Crystal  Symmetry  Case  Functional  Remark  Result
Sc₉Ti₂Ta₂C₁₁  P1̄  -  r²SCAN  the magnetic order is undecided  magnetic moment per atom 0.04 μ_B/atom
Mg3HgO2F4  C2/m  -  r²SCAN  -  bulk modulus B0 60 GPa
PtAu₂  Cmcm  -  r²SCAN+rVV10  -  formation energy from the elements 0.08 eV per atom
Pt₂CoAl  P4/mmm  -  r²SCAN  -  bulk modulus B0 213 GPa
YCd₂AsSe₂  P3̄m1  -  r²SCAN+rVV10  -  formation energy from the elements -1.07 eV per atom
BaSrPt  F4̄3m  -  r²SCAN+rVV10  -  formation energy from the elements -0.64 eV per atom
KScSe₂  R3̄m  neutral v_Sc defect  r²SCAN  -  vacancy-induced change in total magnetic moment 0.89 Bohr magnetons
NbAlSb  P4/nmm  -  r²SCAN+rVV10  -  magnetic moment per atom 0.00 μ_B/atom